Calculated properties

binary-encounter-Bethe (BEB) theory on G0W0 levels//ωB97X-D3(BJ) gives gaseous butyrolactone (name: γ-butyrolactone) (remark: not checked against measurements) a 12 eV total electron ionisation (EI) cross-section of 0.154 Å², a 15 eV total electron ionisation (EI) cross-section of 0.922 Å², a 20 eV total electron ionisation (EI) cross-section of 3.26 Å², a 30 eV total electron ionisation (EI) cross-section of 7.27 Å², a 50 eV total electron ionisation (EI) cross-section of 11.1 Å² and a 70 eV total electron ionisation (EI) cross-section of 12.2 Å².

binary-encounter-Bethe (BEB) theory on G0W0 levels//ωB97X-D3(BJ) gives gaseous AlCl2(OtBu) (name: (tert-butoxo)dichloroaluminium) (remark: not checked against measurements) a 12 eV total electron ionisation (EI) cross-section of 0.169 Å², a 15 eV total electron ionisation (EI) cross-section of 2.27 Å², a 20 eV total electron ionisation (EI) cross-section of 7.49 Å², a 30 eV total electron ionisation (EI) cross-section of 14.9 Å², a 50 eV total electron ionisation (EI) cross-section of 20.9 Å² and a 70 eV total electron ionisation (EI) cross-section of 22.1 Å².

binary-encounter-Bethe (BEB) theory on G0W0 levels//ωB97X-D3(BJ) gives gaseous CH2=NH (name: methanimine) (remark: not checked against measurements) a 12 eV total electron ionisation (EI) cross-section of 0.102 Å², a 15 eV total electron ionisation (EI) cross-section of 0.552 Å², a 20 eV total electron ionisation (EI) cross-section of 1.51 Å², a 30 eV total electron ionisation (EI) cross-section of 3.09 Å², a 50 eV total electron ionisation (EI) cross-section of 4.49 Å² and a 70 eV total electron ionisation (EI) cross-section of 4.85 Å².

binary-encounter-Bethe (BEB) theory on G0W0 levels//ωB97X-D3(BJ) gives gaseous NbCl5(py) (name: pentachloro(pyridine)niobium) (remark: not checked against measurements) a 12 eV total electron ionisation (EI) cross-section of 1.09 Å², a 15 eV total electron ionisation (EI) cross-section of 5.67 Å², a 20 eV total electron ionisation (EI) cross-section of 14.0 Å², a 30 eV total electron ionisation (EI) cross-section of 25.2 Å², a 50 eV total electron ionisation (EI) cross-section of 33.8 Å² and a 70 eV total electron ionisation (EI) cross-section of 35.4 Å².

binary-encounter-Bethe (BEB) theory on G0W0 levels//ωB97X-D3(BJ) gives gaseous ZnH(CF3) (name: hydrido(trifluoromethyl)zinc) (remark: not checked against measurements) a 12 eV total electron ionisation (EI) cross-section of 0.0560 Å², a 15 eV total electron ionisation (EI) cross-section of 0.402 Å², a 20 eV total electron ionisation (EI) cross-section of 1.59 Å², a 30 eV total electron ionisation (EI) cross-section of 4.09 Å², a 50 eV total electron ionisation (EI) cross-section of 6.75 Å² and a 70 eV total electron ionisation (EI) cross-section of 7.88 Å².

binary-encounter-Bethe (BEB) theory on G0W0 levels//ωB97X-D3(BJ) predicts that gaseous CF3 (name: trifluoromethyl radical) (remark: not checked against measurements) has a 12 eV total electron ionisation (EI) cross-section of 0.0208 Å², a 15 eV total electron ionisation (EI) cross-section of 0.110 Å², a 20 eV total electron ionisation (EI) cross-section of 0.533 Å², a 30 eV total electron ionisation (EI) cross-section of 2.00 Å², a 50 eV total electron ionisation (EI) cross-section of 3.78 Å² and a 70 eV total electron ionisation (EI) cross-section of 4.59 Å².

binary-encounter-Bethe (BEB) theory on G0W0 levels//ωB97X-D3(BJ) gives gaseous Sb(CF3)3 (name: tris(trifluoromethyl)antimony) (remark: not checked against measurements) a 12 eV total electron ionisation (EI) cross-section of 0.0968 Å², a 15 eV total electron ionisation (EI) cross-section of 0.686 Å², a 20 eV total electron ionisation (EI) cross-section of 2.82 Å², a 30 eV total electron ionisation (EI) cross-section of 8.35 Å², a 50 eV total electron ionisation (EI) cross-section of 14.5 Å² and a 70 eV total electron ionisation (EI) cross-section of 17.1 Å².

binary-encounter-Bethe (BEB) theory on Hartree-Fock orbitals with an ωB97M-V threshold gives gaseous NbF5(NHMe2) (name: (dimethylamine)pentafluoroniobium) (remark: not checked against measurements) a 12 eV total electron ionisation (EI) cross-section of 0.0286 Å², a 15 eV total electron ionisation (EI) cross-section of 0.263 Å², a 20 eV total electron ionisation (EI) cross-section of 1.87 Å², a 30 eV total electron ionisation (EI) cross-section of 6.58 Å², a 50 eV total electron ionisation (EI) cross-section of 11.7 Å² and a 70 eV total electron ionisation (EI) cross-section of 13.7 Å².

binary-encounter-Bethe (BEB) theory on G0W0 levels//ωB97X-D3(BJ) gives gaseous NEt (name: ethylnitrene) (remark: not checked against measurements) a 12 eV total electron ionisation (EI) cross-section of 0.0885 Å², a 15 eV total electron ionisation (EI) cross-section of 0.617 Å², a 20 eV total electron ionisation (EI) cross-section of 2.21 Å², a 30 eV total electron ionisation (EI) cross-section of 4.73 Å², a 50 eV total electron ionisation (EI) cross-section of 6.93 Å² and a 70 eV total electron ionisation (EI) cross-section of 7.47 Å².

binary-encounter-Bethe (BEB) theory on G0W0 levels//ωB97X-D3(BJ) predicts that gaseous SiFClBrI (name: bromochlorofluoroiodosilane) (remark: not checked against measurements) has a 12 eV total electron ionisation (EI) cross-section of 0.565 Å², a 15 eV total electron ionisation (EI) cross-section of 2.81 Å², a 20 eV total electron ionisation (EI) cross-section of 6.60 Å², a 30 eV total electron ionisation (EI) cross-section of 11.6 Å², a 50 eV total electron ionisation (EI) cross-section of 15.3 Å² and a 70 eV total electron ionisation (EI) cross-section of 15.8 Å².

binary-encounter-Bethe (BEB) theory on G0W0 levels//ωB97X-D3(BJ) gives gaseous SnMe2Br2 (name: dibromodimethyltin) (remark: not checked against measurements) a 12 eV total electron ionisation (EI) cross-section of 0.967 Å², a 15 eV total electron ionisation (EI) cross-section of 3.77 Å², a 20 eV total electron ionisation (EI) cross-section of 8.62 Å², a 30 eV total electron ionisation (EI) cross-section of 14.6 Å², a 50 eV total electron ionisation (EI) cross-section of 18.6 Å² and a 70 eV total electron ionisation (EI) cross-section of 18.9 Å².

binary-encounter-Bethe (BEB) theory on G0W0 levels//ωB97X-D3(BJ) predicts that gaseous SiH3Cl (name: chlorosilane) (remark: not checked against measurements) has a 12 eV total electron ionisation (EI) cross-section of 0.0214 Å², a 15 eV total electron ionisation (EI) cross-section of 0.920 Å², a 20 eV total electron ionisation (EI) cross-section of 2.97 Å², a 30 eV total electron ionisation (EI) cross-section of 5.71 Å², a 50 eV total electron ionisation (EI) cross-section of 7.60 Å² and a 70 eV total electron ionisation (EI) cross-section of 7.79 Å².

binary-encounter-Bethe (BEB) theory on G0W0 levels//ωB97X-D3(BJ) gives gaseous MgBr2 (name: magnesium dibromide) (remark: not checked against measurements) a 12 eV total electron ionisation (EI) cross-section of 0.610 Å², a 15 eV total electron ionisation (EI) cross-section of 2.94 Å², a 20 eV total electron ionisation (EI) cross-section of 6.01 Å², a 30 eV total electron ionisation (EI) cross-section of 9.39 Å², a 50 eV total electron ionisation (EI) cross-section of 11.3 Å² and a 70 eV total electron ionisation (EI) cross-section of 11.2 Å².

binary-encounter-Bethe (BEB) theory on G0W0 levels//ωB97X-D3(BJ) gives gaseous NSi2H6 (name: disilylaminyl radical) (remark: not checked against measurements) a 12 eV total electron ionisation (EI) cross-section of 0.209 Å², a 15 eV total electron ionisation (EI) cross-section of 1.47 Å², a 20 eV total electron ionisation (EI) cross-section of 4.21 Å², a 30 eV total electron ionisation (EI) cross-section of 7.91 Å², a 50 eV total electron ionisation (EI) cross-section of 10.4 Å² and a 70 eV total electron ionisation (EI) cross-section of 10.7 Å².

binary-encounter-Bethe (BEB) theory on G0W0 levels//ωB97X-D3(BJ) gives gaseous SOF (name: fluorooxosulfur) (remark: not checked against measurements) a 12 eV total electron ionisation (EI) cross-section of 0.0972 Å², a 15 eV total electron ionisation (EI) cross-section of 0.344 Å², a 20 eV total electron ionisation (EI) cross-section of 1.24 Å², a 30 eV total electron ionisation (EI) cross-section of 2.96 Å², a 50 eV total electron ionisation (EI) cross-section of 4.72 Å² and a 70 eV total electron ionisation (EI) cross-section of 5.35 Å².

binary-encounter-Bethe (BEB) theory on G0W0 levels//ωB97X-D3(BJ) predicts that gaseous [GaBr3]2 (name: gallium tribromide dimer) (remark: not checked against measurements) has a 12 eV total electron ionisation (EI) cross-section of 1.03 Å², a 15 eV total electron ionisation (EI) cross-section of 5.86 Å², a 20 eV total electron ionisation (EI) cross-section of 13.5 Å², a 30 eV total electron ionisation (EI) cross-section of 22.4 Å², a 50 eV total electron ionisation (EI) cross-section of 28.6 Å² and a 70 eV total electron ionisation (EI) cross-section of 29.2 Å².

binary-encounter-Bethe (BEB) theory on G0W0 levels//ωB97X-D3(BJ) predicts that gaseous RhOCl2 (name: dichlorooxorhodium) (remark: not checked against measurements) has a 12 eV total electron ionisation (EI) cross-section of 0.226 Å², a 15 eV total electron ionisation (EI) cross-section of 1.66 Å², a 20 eV total electron ionisation (EI) cross-section of 4.64 Å², a 30 eV total electron ionisation (EI) cross-section of 8.71 Å², a 50 eV total electron ionisation (EI) cross-section of 12.2 Å² and a 70 eV total electron ionisation (EI) cross-section of 13.0 Å².

binary-encounter-Bethe (BEB) theory on G0W0 levels//ωB97X-D3(BJ) gives gaseous PdOF (name: fluorooxopalladium) (remark: not checked against measurements) a 12 eV total electron ionisation (EI) cross-section of 0.0318 Å², a 15 eV total electron ionisation (EI) cross-section of 0.661 Å², a 20 eV total electron ionisation (EI) cross-section of 2.29 Å², a 30 eV total electron ionisation (EI) cross-section of 4.69 Å², a 50 eV total electron ionisation (EI) cross-section of 6.99 Å² and a 70 eV total electron ionisation (EI) cross-section of 7.81 Å².

binary-encounter-Bethe (BEB) theory on Hartree-Fock orbitals with an ωB97M-V threshold predicts that gaseous MnOCl2 (name: dichlorooxomanganese) (remark: not checked against measurements; its ionization threshold is unsure) has a 12 eV total electron ionisation (EI) cross-section of 0.0264 Å².

binary-encounter-Bethe (BEB) theory on G0W0 levels//ωB97X-D3(BJ) gives gaseous NiF(OH) (name: fluoro(hydroxo)nickel) (remark: not checked against measurements) a 12 eV total electron ionisation (EI) cross-section of 0.00432 Å², a 15 eV total electron ionisation (EI) cross-section of 0.434 Å², a 20 eV total electron ionisation (EI) cross-section of 1.58 Å², a 30 eV total electron ionisation (EI) cross-section of 3.39 Å², a 50 eV total electron ionisation (EI) cross-section of 5.31 Å² and a 70 eV total electron ionisation (EI) cross-section of 6.13 Å².

binary-encounter-Bethe (BEB) theory on G0W0 levels//ωB97X-D3(BJ) gives gaseous [LiCl]2 (name: lithium chloride dimer) (remark: not checked against measurements) a 12 eV total electron ionisation (EI) cross-section of 0.444 Å², a 15 eV total electron ionisation (EI) cross-section of 2.53 Å², a 20 eV total electron ionisation (EI) cross-section of 5.31 Å², a 30 eV total electron ionisation (EI) cross-section of 8.52 Å², a 50 eV total electron ionisation (EI) cross-section of 10.5 Å² and a 70 eV total electron ionisation (EI) cross-section of 10.6 Å².

binary-encounter-Bethe (BEB) theory on G0W0 levels//ωB97X-D3(BJ) gives gaseous SbF2Cl (name: chlorodifluoroantimony) (remark: not checked against measurements) a 12 eV total electron ionisation (EI) cross-section of 0.0275 Å², a 15 eV total electron ionisation (EI) cross-section of 0.730 Å², a 20 eV total electron ionisation (EI) cross-section of 2.65 Å², a 30 eV total electron ionisation (EI) cross-section of 5.63 Å², a 50 eV total electron ionisation (EI) cross-section of 8.30 Å² and a 70 eV total electron ionisation (EI) cross-section of 9.07 Å².

binary-encounter-Bethe (BEB) theory on G0W0 levels//ωB97X-D3(BJ) predicts that gaseous GaCl2(OMe) (name: dichloro(methoxo)gallium) (remark: not checked against measurements) has a 12 eV total electron ionisation (EI) cross-section of 0.0838 Å², a 15 eV total electron ionisation (EI) cross-section of 1.55 Å², a 20 eV total electron ionisation (EI) cross-section of 4.69 Å², a 30 eV total electron ionisation (EI) cross-section of 9.04 Å², a 50 eV total electron ionisation (EI) cross-section of 12.7 Å² and a 70 eV total electron ionisation (EI) cross-section of 13.6 Å².

binary-encounter-Bethe (BEB) theory on G0W0 levels//ωB97X-D3(BJ) predicts that gaseous AlF2(NH2) (name: amidodifluoroaluminium) (remark: not checked against measurements) has a 12 eV total electron ionisation (EI) cross-section of 0.106 Å², a 15 eV total electron ionisation (EI) cross-section of 0.403 Å², a 20 eV total electron ionisation (EI) cross-section of 1.70 Å², a 30 eV total electron ionisation (EI) cross-section of 3.99 Å², a 50 eV total electron ionisation (EI) cross-section of 6.24 Å² and a 70 eV total electron ionisation (EI) cross-section of 7.02 Å².

binary-encounter-Bethe (BEB) theory on G0W0 levels//ωB97X-D3(BJ) predicts that gaseous ZnCl(OH) (name: chloro(hydroxo)zinc) (remark: not checked against measurements) has a 12 eV total electron ionisation (EI) cross-section of 0.0448 Å², a 15 eV total electron ionisation (EI) cross-section of 0.967 Å², a 20 eV total electron ionisation (EI) cross-section of 2.61 Å², a 30 eV total electron ionisation (EI) cross-section of 5.05 Å², a 50 eV total electron ionisation (EI) cross-section of 7.31 Å² and a 70 eV total electron ionisation (EI) cross-section of 7.99 Å².

binary-encounter-Bethe (BEB) theory on G0W0 levels//ωB97X-D3(BJ) predicts that gaseous SiH3(vinyl) (name: vinylsilane) (remark: not checked against measurements) has a 12 eV total electron ionisation (EI) cross-section of 0.220 Å², a 15 eV total electron ionisation (EI) cross-section of 1.42 Å², a 20 eV total electron ionisation (EI) cross-section of 3.76 Å², a 30 eV total electron ionisation (EI) cross-section of 7.07 Å², a 50 eV total electron ionisation (EI) cross-section of 9.38 Å² and a 70 eV total electron ionisation (EI) cross-section of 9.67 Å².

binary-encounter-Bethe (BEB) theory on Hartree-Fock orbitals with an ωB97M-V threshold predicts that gaseous MoO2Cl2(OMe2) (name: dichloro(dimethyl ether)dioxomolybdenum) (remark: not checked against measurements) has a 12 eV total electron ionisation (EI) cross-section of 0.0890 Å².

binary-encounter-Bethe (BEB) theory on G0W0 levels//ωB97X-D3(BJ) gives gaseous AlCl2(OSiMe3) (name: dichloro(trimethylsiloxo)aluminium) (remark: not checked against measurements) a 12 eV total electron ionisation (EI) cross-section of 0.243 Å², a 15 eV total electron ionisation (EI) cross-section of 2.50 Å², a 20 eV total electron ionisation (EI) cross-section of 8.22 Å², a 30 eV total electron ionisation (EI) cross-section of 16.0 Å², a 50 eV total electron ionisation (EI) cross-section of 22.1 Å² and a 70 eV total electron ionisation (EI) cross-section of 23.2 Å².

binary-encounter-Bethe (BEB) theory on G0W0 levels//ωB97X-D3(BJ) predicts that gaseous Ga(SH)3 (name: tris(sulfanyl)gallium) (remark: not checked against measurements) has a 12 eV total electron ionisation (EI) cross-section of 1.00 Å², a 15 eV total electron ionisation (EI) cross-section of 3.28 Å², a 20 eV total electron ionisation (EI) cross-section of 7.11 Å², a 30 eV total electron ionisation (EI) cross-section of 11.8 Å², a 50 eV total electron ionisation (EI) cross-section of 15.0 Å² and a 70 eV total electron ionisation (EI) cross-section of 15.2 Å².

binary-encounter-Bethe (BEB) theory on G0W0 levels//ωB97X-D3(BJ) predicts that gaseous SnOBr (name: bromooxotin) (remark: not checked against measurements) has a 12 eV total electron ionisation (EI) cross-section of 0.592 Å², a 15 eV total electron ionisation (EI) cross-section of 2.22 Å², a 20 eV total electron ionisation (EI) cross-section of 4.67 Å², a 30 eV total electron ionisation (EI) cross-section of 7.60 Å², a 50 eV total electron ionisation (EI) cross-section of 9.61 Å² and a 70 eV total electron ionisation (EI) cross-section of 9.80 Å².

binary-encounter-Bethe (BEB) theory on G0W0 levels//ωB97X-D3(BJ) gives gaseous Sr(O2CH)2 (name: bis(formato)strontium) (remark: not checked against measurements) a 12 eV total electron ionisation (EI) cross-section of 0.287 Å², a 15 eV total electron ionisation (EI) cross-section of 1.50 Å², a 20 eV total electron ionisation (EI) cross-section of 4.04 Å², a 30 eV total electron ionisation (EI) cross-section of 8.05 Å², a 50 eV total electron ionisation (EI) cross-section of 11.8 Å² and a 70 eV total electron ionisation (EI) cross-section of 13.0 Å².

binary-encounter-Bethe (BEB) theory on G0W0 levels//ωB97X-D3(BJ) gives gaseous BCl3(NH3) (name: amminetrichloroboron) (remark: not checked against measurements) a 12 eV total electron ionisation (EI) cross-section of 0.416 Å², a 15 eV total electron ionisation (EI) cross-section of 2.55 Å², a 20 eV total electron ionisation (EI) cross-section of 6.13 Å², a 30 eV total electron ionisation (EI) cross-section of 11.1 Å², a 50 eV total electron ionisation (EI) cross-section of 15.0 Å² and a 70 eV total electron ionisation (EI) cross-section of 15.6 Å².